DFT results

[r²SCAN-D4/SMD//B3LYP-D4] the aqueous oxidation of the Ge-Si bond of Ge(SiH3)2(OH)-SiH3 (a cluster model of SiGe) by H2O2, 3 further explicit waters, etchant at 1 mol/L, multistep oxidation (remark: this method missed its lab check): Gibbs free energy of the first intermediate (bond intact) relative to the separated reactants at 25 °C = 65.5 kJ/mol, relative free energy of the second intermediate (reference: separated reactants), bond not yet broken, 25 °C = 49.9 kJ/mol, I3 Gibbs energy relative to the reactant asymptote, bond broken with nothing substituted in its place, 25 °C = 49.1 kJ/mol, Gibbs energy of the fourth transition state relative to the separated reactants (Ge-O forms and O-O breaks, 25 °C) = 54.2 kJ/mol, product-complex free energy at 25 °C, referenced to the free reactants = -419.7 kJ/mol
[LC-ωPBE-D3(BJ)/SMD//B3LYP-D4] the aqueous cleavage of the Si-Ge bond of SiH(GeH3)F-GeH3 (a cluster model of SiGe) by HF, 3 further explicit waters, etchant at 1 mol/L, associative path (remark: this method missed its lab check): relative Gibbs energy of intermediate 1 (adduct, 25 °C, separated reactants = 0) = 30.3 kJ/mol
[ωB97M-V/SMD//B3LYP-D4] Si nitride Si-N scission by H3PO4 (Si(NHSiH3)2(NH2)-NH2 cluster, aqueous phase), associative pathway, 3 additional explicit waters, etchant concentration 1 mol/L (remark: this method missed its lab check): relative Gibbs energy of intermediate 1 (adduct, 25 °C, separated reactants = 0) = -34.2 kJ/mol, ΔG‡ of TS2 (2 H transfers) measured from the separated reactants at 25 °C = -25.5 kJ/mol, ΔG of the second intermediate vs. separated reactants (adduct, 25 °C) = -46.4 kJ/mol, relative Gibbs energy of TS3 (Si-N scission, 25 °C, separated reactants = 0) = -33.9 kJ/mol
[PBE0-D3(BJ)/SMD//B3LYP-D4] wet-etch step in which aqueous HF2⁻ breaks the V-O bond of the V2O5 cluster model VO(OH)2-OVO(OH)2, 3 extra explicit H2O, [etchant] = 1 M, incoming ligand coordinates to the metal first (remark: this method missed its lab check; includes the metal's uptake of water; the metal may hold too few waters; forms with a further bridge, which can be much lower, were left out): relative free energy ΔG of IM1 at 25 °C (bond still intact, new ligand other than water at the metal centre, separated reactants taken as zero) = -24.3 kJ/mol, relative free energy of the bond-intact second intermediate bearing a new non-aqua ligand on the metal (25 °C, sum of isolated reactants set to zero) = -6.3 kJ/mol, IM3 free energy (ΔG) measured from the separate reactants at 25 °C with a new group other than water attached to the metal before bond cleavage = 9.4 kJ/mol